DFT results

formula & symmetry & system & theory & remark & result \\
\hline
c-Si (Fd-3m) at a substitutional Zn doping level of 7.7×10²⁰ cm⁻³ (atomic fraction 1.56%) & - & periodic array of neutral dopants, at the undoped r2SCAN lattice, no spin-orbit coupling & HSE06 on r²SCAN geometries & not checked against measurements; its carriers are neither clearly free nor bound; the valence band edge is ill-defined & doping-induced energy shift of the lowest VBM sublevel, minority spin -0.422 eV; VBM spectral weight in the lowest of its split levels (minority spin) 36 %; energy shift on doping of the second-lowest component of the split valence band maximum in the minority-spin channel 0.546 eV; minority-spin spectral weight of the second-lowest level of the split valence band edge 62 % \\
GaN (gallium mononitride) & P6₃mc, no. 186 & Ni_Ga at an a-type edge threading dislocation, Burgers vector 1/3⟨11-20⟩, line along [0001], glide plane (1-100), core structure: 8 ring, one defect per 10.4 Å of line & r²SCAN & not checked against measurements & core-site defect level (0/-1) above bulk Ev 1.13 eV; (0/-1) transition level above the bulk valence band maximum for the defect in bulk material 1.51 eV \\
Ni₂Si (dinickel silicide) & Pnma, no. 62 & freestanding (100) thin film (t = 0.74 nm), 18 atomic layers, both faces Ni-terminated and cut 0.63 Å above the next Ni layer, 300 K, current along [001] & PBEsol on rescaled r²SCAN geometries & not checked against measurements & conductance per unit width in the ballistic limit (Fermi energy shifted by -0.2 eV) 5.05 G₀/nm; conductance per unit width in the ballistic limit (Fermi energy shifted by -0.1 eV) 5.19 G₀/nm; conductance per unit width in the ballistic limit (Fermi energy shifted by +0.1 eV) 4.97 G₀/nm; conductance per unit width in the ballistic limit (Fermi energy shifted by +0.2 eV) 4.95 G₀/nm \\
a free-standing (001) film of 6 cation layers cut from monoclinic (P21/c) Hf0.5Zr0.5O2 & - & Hf and Zr in alternate planes, 2×1 cell, bare, doped with 1 Sr for Hf and 1 O vacancy per 53 Å² cell, dopants in the outermost cation layer at the face with the lower vacuum level before doping & r²SCAN+rVV10 & not checked against measurements; includes a lasting rearrangement of the host & E_sol vs. SrO (rock salt, consumed) and HfO₂ (monoclinic, released) -1.361 eV per Sr; doping-induced change in the vacuum-level step (face with the higher undoped vacuum level minus face with the lower) 1.30 eV \\
free-standing Hf₀.₅Zr₀.₅O₂ slab (parent phase: monoclinic P21/c, orientation: (001), cation layers: 6) & - & Hf and Zr in alternate planes, 2×1 cell, bare, doped with 1 N for O and 1 F for O per 53 Å² cell, dopants in the second cation layer at the face with the lower vacuum level before doping & r²SCAN+rVV10 & this method missed its lab check & E_seg relative to the film center (negative favors segregation) -0.009 eV per N \\
H₂ on Si(110) whose top Si atoms each carry one H & - & coverage 0.80 per nm², intact & r²SCAN+rVV10 & - & adsorbate net charge from Bader analysis 0.00 e; vacuum level shift upon adsorption -0.01 eV \\
subsurface interstitial N under the ferromagnetic Co(0001) surface & - & the most weakly bound atom of an adsorbed layer of 4.2 N atoms/nm² (2 per cell), with the others left on the surface, most stable site up to 2.15 Å deep & r²SCAN+rVV10 on rescaled rev-vdW-DF2 geometries & the same calculation in rev-vdW-DF2 missed its lab check on pure metals & energy referenced to nitrogen adsorbed on the surface 0.83 eV \\
amorphous In-Ga-Zn oxide (In:Ga:Zn = 5:1:6) & - & In atom (bonded to 6 O; 2.64 Å from the defect) at interstitial H (charge -1; as a hydroxyl; nearest metals In at 2.6 Å, In at 2.6 Å, In at 2.6 Å, Ga at 2.7 Å and Zn at 2.9 Å) & r²SCAN & such values missed their lab check, which had only other elements; a learned potential made the glass; it may ionize in a larger cell; metals trap two of the electrons, and in HSE06 such forms are almost never as stable as charge +1; includes a lasting rearrangement of the glass & ¹¹⁵In NQCC (C_Q) -323 MHz; asymmetry parameter of the nuclear quadrupole interaction 0.65 \\
Al(NH₂)₂(NH₃)-NHAl(NH₂)₂(NH₃) in an aqueous medium & - & before any attack on the bond shown by the dash & ωB97M-V/SMD//B3LYP-D4 & - & WBI of the Al–N bond to the leaving group 0.46; IAO atomic charge at the Al centre 1.43 e; IAO charge on the leaving N -1.05 e; highest occupied molecular orbital (HOMO) energy -8.547 eV; orbital energy of the possibly diffuse LUMO 0.521 eV \\
a shorted capacitor of polar (Pca21) HfO2 (001) between Ti-ended TiN(111) electrodes & - & 8 cation planes thick, rock-salt TiN strained to fit the film, abrupt single-domain model, polarization counted from cubic fluorite, with 1/2 O added and 1/2 H added for each outermost cation at its top interface, polarized away from the top interface & r²SCAN+rVV10 & not checked against measurements & n-type Schottky barrier shift at the top interface with respect to the stoichiometric case -0.04 eV \\
a-InGaZnO (In:Ga:Zn = 1:3:2) & - & Zn atom (bonded to 4 O; 3.93 Å from the defect) at an O vacancy holding two H (charge +2; as one H on metal and a hydroxyl; the missing O was bonded to 1 Ga and 3 Zn; nearest metals Zn at 1.8 Å, Zn at 1.9 Å, Ga at 2.2 Å, Zn at 2.9 Å and Ga at 3.3 Å) & r²SCAN & not checked against measurements; a learned potential made the glass; without the cell's charged background, about 0.2 eV higher per unit of positive charge; with the core hole its sign may differ & initial-state Zn 1s binding energy relative to the average for zinc in the defect-free film -0.17 eV; Zn 1s binding energy shift without final-state effects, relative to the same atom in the absence of the defect -0.04 eV \\
amorphous SiO₂ surface with an F coverage of 4.1 nm⁻² & - & etch step (*O)3SiF + Cl2(g) → (*O)2SiClF + *OCl (Cl2 breaking the Si-O back bond), at a site where one Si atom starts bonded to F at 1.56, O at 1.61, O at 1.62, O at 1.63 Å, 1.45 nm² cell & transition-state theory on ωB97M-V//r²SCAN+rVV10 & r2SCAN+rVV10 missed its lab check on barriers; a lower path may exist; a spin crossing wasn't calculated; one patch of a glass that a learned potential made; one site of one small amorphous model; the surface is metastable, as it has a lower form & common logarithm of the reaction frequency per free site in s⁻¹ at 25 °C, gas supplied at 1 Torr -59.7; common logarithm of the reaction frequency per free site in s⁻¹ at 250 °C, gas supplied at 1 Torr -33.1; common logarithm of the reaction frequency per free site in s⁻¹ at 600 °C, gas supplied at 1 Torr -18.8; base-10 logarithm of the forward rate constant in s⁻¹ at 25 °C, with the adsorbed state as the initial state -55.6; base-10 logarithm of the forward rate constant in s⁻¹ at 250 °C, with the adsorbed state as the initial state -26.6; base-10 logarithm of the forward rate constant in s⁻¹ at 600 °C, with the adsorbed state as the initial state -11.2 \\
zinc blende ZnO with Na on 4.17% of the cation sites and In on 4.17% of the cation sites & - & stress-free, one quasi-random Zn44Na2In2O48 cell & LDA & not checked against measurements & a-axis lattice constant 4.525 angstrom \\
a bilayer of GaSe-type GaInS2 (S-Ga-In-S from the bottom) on HfSe2 with its upper layer shifted 5/6 of the cell's long diagonal from AbC CbbC stacking & - & sites lettered from the bottom, anions in capitals, strained to a common lattice, AbC AccA is at 1/3 & r²SCAN+rVV10 & not checked against measurements & energy relative to AbC AccA stacking 49.11 meV per unit cell; vertical distance between the nearest atomic planes of adjacent layers 3.515 angstrom; electrostatic potential difference (vacuum above minus vacuum below) -316.1 mV \\
Mo (molybdenum) & Im3̄m, no. 229 & cleavage fracture on a (100) plane decorated with Te_Mo substitutional defects, 2.52 Te per nm² or 1 per 4 primitive cells of the plane, neutral cell, cut between atomic planes 1.58 Å apart & r²SCAN+rVV10 on r²SCAN geometries & not checked against measurements; r2SCAN probably overstates the clean faces' magnetism & relaxed work of separation W_sep (both surfaces combined) 6.01 J/m2 \\
MgO (magnesium monoxide) & - & manganese dopant on a magnesium site, charge +1, spin 2, about D4h symmetry, nucleus: Mg with 6 O at 2.07 to 2.12 Å, 2.99 Å from the atom with the most spin, mean of 4 alike & HSE06 & the isotropic part lacks core polarization & ²⁵Mg isotropic hyperfine coupling constant -0.32 MHz; b(²⁵Mg) = (A∥ − a)/2 -0.18 MHz \\
low-density amorphous InGaZnO₄ (4.75 g/cm³) with an O vacancy & - & 168-atom sample no. 8 & r²SCAN & a learned potential made the glass; not checked against measurements; corrected for the glass's own relaxation; a lower path may be missing & long-range diffusion barrier relative to the most stable site, q = +2 1.36 eV \\
interstitial H atom near the interface of a GeO₂ layer on Ge(110) & - & 7.7 Å into the Ge from interface 1, bonded to 2 Ge at charge +1, bonded to 1 Ge at charge -1 & HSE06 & one site in one model; a metastable level; this method missed its lab check & vertical transition level relative to the Ge valence band maximum, q = +1 → 0 0.77 eV; relaxation energy after the vertical transition from charge +1 to 0 0.10 eV; vertical transition level relative to the Ge valence band maximum, q = 0 → +1 0.56 eV; relaxation energy after the vertical transition from charge 0 to +1 0.11 eV; offset ΔQ of the potential energy minima in the configuration coordinate diagram, +1/0 2.7 amu^½ Å \\
free-standing θ-Al₂O₃(2̄01) slab (C2/m) with 6 cation layers & - & indexed on a 11.8 × 2.9 × 5.6 Å cell, 2×1 cell, with 2 HF taken up on each face per 41 Å² cell & r²SCAN+rVV10 & not checked against measurements & ECoN in cation layer 1 from the surface (mean of both sides) 5.3; ECoN in cation layer 2 from the surface (mean of both sides) 4.8; ECoN in cation layer 3 from the surface (mean of both sides) 4.9 \\
GaAs (F-43m) at a substitutional P doping level of 3.4×10²⁰ cm⁻³ (As-site dopant fraction x = 1.56%) & - & periodic array of neutral dopants, at the undoped r2SCAN lattice, no spin-orbit coupling & LAK on r²SCAN geometries & the same calculation in HSE06 missed its lab check & theoretical Δ(EC − EV) on doping for the host-like band edges 0.005 eV \\
Si2N2O & Cmc21 & vanadium (V, which isn't a vacancy) on Si's site, charge 0, spin 1/2, about C1 symmetry, nucleus: Si with 1 O at 1.62 Å and 3 N at 1.71 to 1.73 Å, 3.16 Å from the atom with the most spin & HSE06 & the isotropic part lacks core polarization & weakest principal silicon-29 hyperfine coupling -20.7 MHz; intermediate-magnitude principal value of the ²⁹Si hyperfine tensor -21.2 MHz; largest-magnitude principal component of A(²⁹Si) -25.6 MHz \\
ZnTe (F-43m) at a substitutional Br doping level of 5.6×10²⁰ cm⁻³ (Te-site dopant fraction x = 3.12%) & - & periodic array of neutral dopants, at the undoped r2SCAN+rVV10 lattice, no spin-orbit coupling & TASK on r²SCAN geometries & not checked against measurements & number of delocalised electrons contributed per dopant 1 \\
Al3Ti & I4/mmm & free-standing 0.94 nm diameter [110] nanowire, D022 structure, 24 atoms per repeat, as Al18Ti6, 300 K, current along the wire & RPBE on rescaled r²SCAN geometries & not checked against measurements & ballistic quantum conductance at ΔEF = -0.2 eV 3.80 G₀; ballistic quantum conductance at ΔEF = -0.1 eV 3.51 G₀; ballistic quantum conductance at ΔEF = +0.1 eV 2.94 G₀; ballistic quantum conductance at ΔEF = +0.2 eV 3.37 G₀ \\
the first intermediate in the aqueous cleavage of the Zr-O bond of Zr(OSiH3)2(OH)-OSiH3 (a cluster model of a silicate of Zr) by HF2⁻ & - & 3 further explicit waters, etchant at 1 mol/L, a path on which the metal first binds the new group; at this point: with the bond whole and a new group other than water on the metal & B3LYP-D4/C-PCM & - & internuclear distance of the scissile Zr–O bond to the leaving group 2.008 angstrom; Zr–F distance to the incoming group 2.026 angstrom; angle between the newly formed bond and the leaving-group bond 95 deg \\